Simulation summary

LAK on r²SCAN geometries gives an O vacancy (charge +1; the missing O was bonded to 1 In, 1 Ga and 1 Zn; nearest metals In at 1.9 Å, Zn at 2.1 Å, Ga at 2.3 Å, In at 3.0 Å and In at 3.4 Å) in amorphous InGaZnO4 (remark: not checked against measurements; a learned potential made the glass; it may ionize in a larger cell; this form is never the stable one in HSE06) an rms width of the whole ESR spectrum from In, Ga and H hyperfine coupling of 351.1 mT, a square root of the second central moment of the full EPR spectrum due to In, Ga and H hyperfine interactions without the nucleus contributing most of 19.5 mT and a spin participation ratio (as a fraction of a cell of about 170 atoms) of 0.055.
HSE06 gives amorphous Ga2O3 with one O atom replaced by N (at the oxygen site whose three bonds to gallium measured 1.82, 1.87 and 2.16 Å before defect formation) (remark: a learned potential made the glass; not checked against measurements, and a related check on crystals missed; the RPA puts such levels lower in energy; one site in one model) an Ec − ε(-1/+1) of 1.64 eV.